rhombohedral ClFN$_{2}$Sr$_{4}$ (space group R-3m, No. 166) by r2SCAN+SOC → spin splitting ΔE$_{VB}$ 0.00 meV, valence-band spin-splitting coefficient α 0.00 eV Å, magnitude of the conduction-band spin splitting 0.00 meV, spin-splitting coefficient α for conduction electrons 0.00 eV Å
tetragonal AsLa$_{2}$Te (space group P4/mmm, No. 123) by r2SCAN+rVV10 → E$_{F}$-referenced center of mass of the occupied As 4p partial DOS -2.42 eV, n(Te 5s) per atom summed over filled states 1.5, E$_{F}$-referenced center of mass of the occupied Te 5s partial DOS -12.23 eV, n(Te 5p) per atom summed over filled states 4.3, E$_{F}$-referenced center of mass of the occupied Te 5p partial DOS -4.03 eV
monoclinic indium telluride (InTe) (space group C2/m, No. 12) by r2SCAN+rVV10 shifted to the HSE06 gap → real part of the refractive index for E ∥ c at 589 nm 3.91, refractive index n along [010] at λ = 589 nm 4.48, refractive index along a* (λ = 589 nm) 5.76
trigonal rubidium potassium tin arsenide (RbKSn$_{2}$As$_{2}$) (space group P3m1, No. 156) by r2SCAN+rVV10 → m$_{e}$* 0.12 mₑ